Computed values

Crystal  Space group  System  Method  Remark  Result
NTa2  P-31m  neutral point defect V_Ta  PBEsol on r²SCAN geometries  not checked against measurements  E_form vs. elemental bulk Ta 2.77 eV
Cp adsorbed on Al/Ni-terminated NiAl(110) precovered with 12.2 Al per nm²  -  simulation cell of 1.64 nm² in the surface plane  r²SCAN+rVV10//rev-vdW-DF2  the same calculation in rev-vdW-DF2 missed its lab check on clean surfaces  formation energy relative to CH4(g) and H2(g) 5.50 eV
O vacancy near the amorphous SiO2/amorphous InGaZnO4 interface  -  site in the amorphous SiO2 film, 5.6 Å off interface 2, CN = 2 (Si), electron chemical potential at the a-InGaZnO4 VBM, with respect to O2 molecules  HISS  one site in one model; not converged with the cell's size; not checked against measurements  ΔH_f (q = +2) -0.78 eV
nitrogen incorporated in place of oxygen in an amorphous oxide of In, Ga and Zn in the atomic ratio 4:2:3  -  O site originally coordinated by Ga (1.85 Å) and two In (2.09, 2.14 Å), E_F at the CBM, referenced to ½N2 and ½O2  HISS  a learned potential made the glass; not checked against measurements, and a related check on crystals missed; one site in one model; includes a lasting rearrangement of the glass  charged-state formation energy (q = -1) 4.19 eV
fluorine incorporated in place of oxygen in an amorphous oxide of In, Ga and Zn in the atomic ratio 1:3:6  -  O site originally coordinated by Ga (1.84 Å) and three Zn (1.99, 2.01, 2.07 Å), E_F at the CBM, referenced to ½F2 and ½O2  HSE06  a learned potential made the glass; not checked against measurements; one site in one model  charged-state formation energy (q = +1) -0.59 eV; charged-state formation energy (q = -1) 0.49 eV
Ru(cyclo[CCHCHCHCH])(C2H5)(CO)2 adsorbed on Ru(10-11)  -  -  RPBE//rev-vdW-DF2  the same calculation in rev-vdW-DF2 missed its lab check; a ligand is bound by another atom than usual; a pose with a barely broken bond is lower; some starts fell apart, so it may be short-lived  formation energy taking Ru(s), CH4(g), H2O(g) and H2(g) as the reference states 10.85 eV
SiClI2 adsorbed on Mo/Si-terminated tetragonal MoSi2(110)  -  -  optB88-vdW//rev-vdW-DF2  the same calculation in rev-vdW-DF2 missed its lab check  formation energy ΔE_f with respect to gaseous HCl, SiH4, HI and H2 -4.93 eV
substitutional F on the O site in amorphous In-Ga-O (In:Ga = 2:1)  -  O site originally coordinated by Ga (1.81 Å) and two In (2.14, 2.28 Å), E_F at the CBM, referenced to ½F2 and ½O2  HSE06  a learned potential made the glass; not checked against measurements; one site in one model  charged-state formation energy (q = +1) -1.57 eV; charged-state formation energy (q = -1) 1.57 eV
CHNH2 adsorbed on Si-terminated C54-TiSi2(111)  -  -  optB88-vdW//rev-vdW-DF2  the same calculation in rev-vdW-DF2 missed its lab check  formation energy E_f with respect to gaseous CH4, NH3 and H2 1.21 eV
an interstitial O2 molecule in amorphous In-Ga-Zn oxide (In:Ga:Zn = 3:1:1)  -  at a site beside a void where it rests at charge 0 as a triplet O2 molecule, with O bonded to no metal, and O bonded to no metal, Fermi level at the conduction band minimum, against O2 gas  HSE06 (relaxed in HSE06)  a learned potential made the glass; not checked against measurements, and a related check on crystals missed; without dispersion; one site in one model  charged-state formation energy (q = -2) 0.47 eV
SiH2N(C(CH3)(NCH(CH3)2))(CH(CH3)2) adsorbed on Ni-terminated δ-Ni2Si(100) (axes b < a < c)  -  -  r²SCAN+rVV10//rev-vdW-DF2  the same calculation in rev-vdW-DF2 missed its lab check  formation energy ΔE_f with respect to gaseous CH4, NH3, SiH4 and H2 4.06 eV
water molecule taken up intact or as two OH groups by an amorphous oxide of indium, gallium and zinc in the atomic ratio 2:1:1  -  mean over sites beside voids, Fermi level at the conduction band minimum, against water vapour  HSE06  a learned potential made the glass; not checked against measurements, and a related check on crystals missed; without dispersion  formation energy (charge 0, as two hydroxyls) -0.90 eV; formation energy (charge 0, as a whole molecule) -0.38 eV
one Cl atom replacing one O atom in a-In2O3  -  replacing O that was bonded to In at 2.12, 2.15, 2.17 and 2.47 Å, Fermi energy at the conduction band edge, with respect to ½Cl2 and ½O2  DD-PBE0  a learned potential made the glass; not checked against measurements; one site in one model  charged-state formation energy (q = +1) 1.30 eV
Al(C2H5)F adsorbed on Al/Rh-terminated RhAl(110)  -  -  r²SCAN+rVV10//rev-vdW-DF2  the same calculation in rev-vdW-DF2 missed its lab check  formation energy taking Al(s), CH4(g), HF(g) and H2(g) as the reference states -1.79 eV
H adatom on Ir(111) already carrying 7.8 Si atoms/nm²  -  simulation cell of 1.03 nm² in the surface plane  rev-vdW-DF2  this method missed its lab check on clean surfaces  formation energy relative to H2(g) -0.45 eV; ΔΔE_ads vs. clean surface (positive = weaker binding) 0.05 eV
interstitial O in amorphous Ga-Zn oxide (Ga:Zn = 1:2)  -  at a site where it rests at charge 0 as a peroxide ion, with O bonded to Ga at 1.89 Å, Zn at 2.03 Å, and O bonded to Zn at 2.05 Å, Zn at 2.23 Å, Zn at 2.24 Å, Fermi level at the conduction band minimum, against ½O2  HISS  a learned potential made the glass; not checked against measurements, and a related check on crystals missed; one site in one model  charged-state formation energy (q = 0) 0.64 eV; charged-state formation energy (q = -2) -2.98 eV
cyclo-C(CC)CCHCHCH adsorbed on the Al/Ir-terminated IrAl(110) surface  -  -  optB88-vdW//rev-vdW-DF2  the same calculation in rev-vdW-DF2 missed its lab check  formation energy relative to CH4(g) and H2(g) 9.33 eV
F_i in amorphous InGaZnO4 with a low mass density of 5.53 g/cm³  -  site where it relaxes to a fluoride ion in the -1 charge state, F coordinated to Zn (2.02 Å) and In (2.31 Å), Fermi level at the CBM, relative to ½F2  DD-PBE0  a learned potential made the glass; not checked against measurements; one site in one model  charged-state formation energy (q = -1) -4.43 eV
COOH adsorbed on CH2CHCH2-precovered Mo(110) with 2.7 CH2CHCH2 per nm²  -  simulation cell of 1.12 nm² in the surface plane  RPBE//rev-vdW-DF2  the same calculation in rev-vdW-DF2 missed its lab check on clean surfaces  formation energy E_f with respect to gaseous H2O, CH4 and H2 1.68 eV; ΔΔE_ads vs. clean surface (positive = weaker binding) 0.14 eV
Mo(NH2)Cl(ads) on β-Mo2N(001) (Mo/N-term.)  -  -  RPBE//rev-vdW-DF2  the same calculation in rev-vdW-DF2 missed its lab check; the program warned about an electronic state  formation energy taking Mo(s), HCl(g), NH3(g) and H2(g) as the reference states -1.12 eV
Ta(CH3O)2 adsorbed on the N termination of epsilon-TaN(10-11)  -  -  RPBE//rev-vdW-DF2  the same calculation in rev-vdW-DF2 missed its lab check  formation energy taking Ta(s), CH4(g), H2O(g) and H2(g) as the reference states 0.12 eV
CH3CH(CH3)NCCHNC(C)CH3 adsorbed on the Al/Co-terminated CoAl(110) surface  -  -  rev-vdW-DF2  this method missed its lab check  formation energy E_f with respect to gaseous CH4, NH3 and H2 7.09 eV
N2_i molecule in a-In-Ga-Zn-O at an In:Ga:Zn atomic ratio of 1:1:4  -  site beside a cavity, molecular N2 when q = 0, metal-bonded through only one N, N–Zn bond length 2.44 Å, n-type limit with E_F at the CBM, vs. N2 gas  HSE06 (relaxed in HSE06)  a learned potential made the glass; not checked against measurements; without dispersion; one site in one model  charged-state formation energy (q = 0) 1.20 eV
CH2NCH2 adsorbed on the Hf/N-terminated HfN(100) surface  -  -  rev-vdW-DF2  this method missed its lab check; the program warned about an electronic state  formation energy E_f with respect to gaseous CH4, NH3 and H2 1.82 eV
CH3C(CH)CH2(ads) on Mo3Si(110) with Si termination  -  -  rev-vdW-DF2  this method missed its lab check  formation energy relative to CH4(g) and H2(g) 3.07 eV
adsorbed SiH2OH on W(110)  -  -  r²SCAN+rVV10//rev-vdW-DF2  the same calculation in rev-vdW-DF2 missed its lab check  formation energy E_f with respect to gaseous H2O, SiH4 and H2 -3.52 eV
O_i in a-Ga-Zn-O (Ga:Zn = 5:1)  -  at a site where it rests at charge 0 as a peroxide ion, with O bonded to Ga at 1.94 Å, Ga at 2.27 Å, and O bonded to Ga at 1.92 Å, Zn at 2.25 Å, Ga at 2.32 Å, Fermi level at the conduction band minimum, against ½O2  HISS  a learned potential made the glass; not checked against measurements, and a related check on crystals missed; one site in one model  charged-state formation energy (q = 0) 1.47 eV; charged-state formation energy (q = -2) -3.26 eV
N3Nb4  I4/mmm  neutral point defect V_Nb, element-rich limits at μ_i = μ_i(pure element) or where a vacancy formation energy reaches zero, other compounds neglected  optB86b-vdW on r²SCAN geometries  not checked against measurements  E_f (Nb-rich) 2.05 eV; E_f (N-rich) 0.04 eV
N vacancy near the pseudomorphic Al0.25Ga0.75N/GaN(0001) interface  -  3.5 Å into the Al0.25Ga0.75N from interface 1, the Ga face, (0001), of GaN against Al0.25Ga0.75N, at a site bonded to 1 Al + 3 Ga, Fermi level at the VBM of GaN, against N2 molecules  HSE06  one site in one model; not checked against measurements  ΔH_f (q = +3) 0.16 eV; ΔH_f (q = +2) 0.88 eV; ΔH_f (q = +1) 1.38 eV; ΔH_f (q = 0) 4.62 eV; ΔH_f (q = -1) 8.00 eV
CH3C(C)CH2 adsorbed on Si-terminated Mo5Si3(110)  -  -  r²SCAN+rVV10//rev-vdW-DF2  the same calculation in rev-vdW-DF2 missed its lab check  formation energy relative to CH4(g) and H2(g) 3.82 eV
fluorine incorporated in place of oxygen in an amorphous oxide of In, Ga and Zn in the atomic ratio 2:1:2  -  O site originally coordinated by Zn (2.01 Å) and three In (2.08, 2.19, 2.24 Å), E_F at the CBM, referenced to ½F2 and ½O2  HSE06 (relaxed in HSE06)  a learned potential made the glass; not checked against measurements; one site in one model; the ion has left its site, so it's more like an interstitial near a neutral vacancy  charged-state formation energy (q = -1) 0.48 eV
Si vacancy near the Si4O5N2/Si(001) interface  -  4-fold Si-coordinated site in Si, 3.3 Å away from interface 2, E_F = E_V(Si), μ from elemental Si  r2SCAN  one site in one model; includes a wider rearrangement of the stack; not converged with the cell's size; not checked against measurements  ΔH_f (q = +2) 3.00 eV